DFT results

[r2SCAN+rVV10] a free-standing (001) film of 6 cation layers cut from polar orthorhombic (Pca21) ZrO2, polar axis c, with 1 HF taken up on each face per 27 Å² cell, faces named by its polarization as cut (remark: not checked against measurements; the film left that phase as it relaxed, and what it became depends on the search): half the slab's total excess 2D stress along the 5.06 Å lattice vector (tensile positive) = -2.87 N/m, surface excess stress per side of the slab, at right angles to the 5.06 Å cell axis (negative if compressive) = 4.28 N/m, magnitude of the excess shear stress per face along the 5.06 Å cell edge = 1.43 N/m